| crystal | space group | case | functional | result | experiment |
|---|---|---|---|---|---|
| KGaSnS4 (potassium gallium tin sulfide) | No. 82 | (001) plane strained biaxially by +1.5% | r²SCAN+D3(BJ) | calculated min. direct gap 2.865 eV | unstrained KGaSnS4 (cubic, Pa-3): band gap = 2.1 eV |
| SnHgS2 (tin mercury sulfide) | No. 156 | +0.5% axial strain in the [11-20] direction | B3LYP | calculated min. direct gap 1.889 eV | - |
| Li2YO6I | No. 148 | under 4 GPa | DFT-PBEsol | calculated min. direct gap 3.239 eV | - |
| InAl3P2Sb2 | No. 115 | in the InGa3P2Sb2 lattice | mBEEF | calculated min. direct gap 1.623 eV | - |
| Au2Ga2Se3Te | No. 5 | - | r²SCAN0 | calculated min. direct gap 1.782 eV | - |
| Cd4S2SeTe | No. 38 | - | hybrid DFT (HSE06) | calculated min. direct gap 1.201 eV; hole effective mass (harmonic mean over directions) 0.314 m0 | - |
| Ga2SeS | No. 160 | (0001) plane strained biaxially by +2% | r²SCAN0 | calculated min. direct gap 2.617 eV | - |
| In2GaAlN4 (indium gallium aluminum nitride) | No. 111 | (001) plane strained biaxially by -1% | HSE12s | calculated min. direct gap 2.045 eV | - |
| SnGe7Si4 | No. 1 | (001) plane strained biaxially by -1.6% | DFT-PBEsol | calculated min. direct gap 0.488 eV | - |
| In2Al2PAs3 | No. 115 | +2% equibiaxial strain in (110), other strain components zero | hybrid DFT (HSE06) | calculated min. direct gap 1.338 eV; E_strain 9.278 meV/atom; average in-plane stress (tensile positive) 2.862 GPa | - |
| As2S3 | No. 62 | - | HSE06+D3(BJ) | calculated min. direct gap 1.923 eV | As2S3 (phase not stated): smallest direct gap = 2.8 eV (single crystal, absorption) |
| In2Ga3P3O3 | Pmm2 | - | hybrid DFT (HSE06) | calculated min. direct gap 1.393 eV; hole effective mass (harmonic mean over directions) 0.292 m0 | - |
| K2NiF4-type Rb2ZnF4 | - | - | HSEsol+SOC | calculated min. direct gap 7.914 eV | - |
| MgZnS2 (magnesium zinc sulfide) | No. 122 | under 4 GPa | DD-r²SCANH | calculated min. direct gap 5.065 eV | - |
| TeSe3O8 | No. 40 | -1% axial strain in the [010] direction | DSH | calculated min. direct gap 6.056 eV | - |
| KH3N3C3O3Cl | No. 160 | - | hybrid DFT (HSE06) | calculated min. direct gap 6.260 eV | - |